Simulation summary

Q: What does r2SCAN give for cubic Ti₃CuO₃ in #221?
A: The average volume per atom is 11 Å3/atom.

Q: What does r2SCAN give for tetragonal Bi₂PbLi in #123?
A: The mass per unit volume is 9.13 g/cm^3, the cohesive energy is 2.37 eV per atom and the DOS at EF is 0.411 per eV per atom.